crystal; space group; case; functional; remark; result
L12 Fe₃Ni; -; -; PBEsol; doubtful; "density 8.634 g/cc; mean distance to the closest neighbouring atom 2.487 Å; length of lattice vector a 3.517 Å; average nearest-neighbor distance around Fe (CN = 12) 2.487 Å; average nearest-neighbor distance around Ni (CN = 12) 2.487 Å"
V; Im-3m; -; r2SCAN; -; "density of states N(E) averaged over approximately EF ± 0.2 eV 1.658 states/eV per atom; avg. Fermi velocity vF 4.141 10⁵ m/s"
Ta5NbN6; Cm; neutral Ta vacancy (site 1 of 4), 24-atom cell; PBE; -; density of states N(E) averaged over approximately EF ± 0.4 eV 0.273 states/eV per atom
Ag2TaSbO6; R-3; -; PBE; -; V/N 12.3 Å³ per atom
cubic ordered Sr₀.₅Ca₀.₅; #221; -; PBE; -; bulk modulus K 17 GPa
W₂Mo₅; -; thin film exposing the (0001) face, ~13 Å thick ({111} of the parent cubic lattice), outermost Mo replaced by Re; PBEsol; -; density of states N(E) averaged over approximately EF ± 0.2 eV 0.641 states/eV per atom
monoclinic YSc₃AlN₅; #8; -; revTPSS; -; harmonic average of the effective mass of holes over crystal directions 0.418 m₀
half-Heusler HfPtGe; -; -; AM05; -; theoretical lowest direct band-gap energy E_dir 1.393 eV
orthorhombic Mg₆SiGe₂; #71; -; HSE06; -; theoretical lowest direct band-gap energy E_dir 0.889 eV
orthorhombic platinum monosilicide; #62; (100) surface, 11.2 Å thick layer; PBEsol; -; density of states N(E) averaged over approximately EF ± 0.2 eV 0.280 states/eV per atom
trigonal TiCuAl₃; #156; (11-20) surface, 4.2 Å thick layer; MACE-MPA-0 (machine-learned potential); -; surface formation energy 1.17 J/m2
hexagonal molybdenum monophosphide; #187; (11-20) surface, 8.1 Å thick layer; r2SCAN+SOC; -; density of states N(E) averaged over approximately EF ± 0.2 eV 0.846 states/eV per atom
orthorhombic TaMo₂; #63; (001) surface, 4.5 Å thick layer; PBEsol; doubtful; density of states N(E) averaged over approximately EF ± 0.2 eV 1.037 states/eV per atom
TiNi5BSi2; Amm2; -; PBE; -; theoretical band gap 0.00 eV
hexagonal LiAg; #194; (10-10) surface, 10.2 Å thick layer; PW91; -; surface formation energy 0.77 J/m2
trigonal CuSi₂P₃; #156; (11-20) surface, 7.5 Å thick layer; RPBE+D3; doubtful: it includes the strain energy of another functional's geometry; surface formation energy 0.79 J/m2
tetragonal ordered PtGe₀.₅Si₀.₅; #99; neutral Pt_Ge center, 32-atom supercell, elemental reference states; RPBE; doubtful: it includes the strain energy of another functional's geometry; E_f 0.61 eV
tetragonal cadmium dichloride; #115; isolated sheet, 5 layers thick; LDA; -; E_vac − E_VBM 7.55 eV
cubic ordered Cr₆Cd₀.₅Hg₀.₅Ge; #202; -; PBEsol; -; E_mix (ref. Cr₆CdGe and Cr₆HgGe, both Pm-3) -0.255 meV/atom
Ca2PbO4; Pbam; (010) surface, 4.9 Å film; HSE06@PBE; -; electron affinity 2.94 eV
tetragonal cobalt disilicide; #139; Sn_Si center, -1.2% biaxial strain in the (001) plane, 1/16 doping; PET-MAD-S 1.6 (machine-learned potential); -; substitution energy 1.82 eV
Cu2Al3; P-3m1; (0001) surface, 20.2 Å film; PET-OMAD-S (machine-learned potential); -; surface formation energy 1.18 J/m2
monoclinic ordered Hf₀.₂₅Zr₀.₇₅Se₀.₅S₁.₅; #5; -; LDA; -; formation enthalpy -1.50 eV per atom
tetragonal IrPtRh₂Ni₂Al₆; #107; -; PBE; -; V/N 13.3 Å³ per atom
beta-MoB; Cmcm; neutral B vacancy, 28-atom cell, Mo-rich; r2SCAN; doubtful: it includes the strain energy of another functional's geometry; E_f 0.00 eV
pyrite-type CdS₂; #205; Sb_S center, sublattice concentration 1/16; LDA; doubtful: it includes the strain energy of another functional's geometry; substitution energy 1.46 eV
cubic Ti₂MnOs; #225; -; PBE; -; length of lattice vector a 6.094 Å
NbS2; P63/mmc; neutral S vacancy, 24-atom cell; PBE+D3(BJ); doubtful; density of states N(E) averaged over approximately EF ± 0.4 eV 0.558 states/eV per atom
rhombohedral LiMgH₃; #161; (11-20) surface, 9.9 Å thick layer; revPBE; doubtful: it includes the strain energy of another functional's geometry; surface formation energy 0.51 J/m2
rhombohedral ordered Zn₀.₅Cd₀.₅SnO₃; #146; -; PBE; -; CBM effective mass 0.18 m₀
monoclinic Na₃BN₂; #14; neutral V_Na center (4-fold site), 24-atom supercell, elemental reference states; WC; doubtful: it includes the strain energy of another functional's geometry; E_f 2.59 eV
tetragonal Li₃PS₂Se₂; #113; neutral Li_Se center, 32-atom supercell, elemental reference states; PBE+D3; doubtful: it includes the strain energy of another functional's geometry; E_f 0.80 eV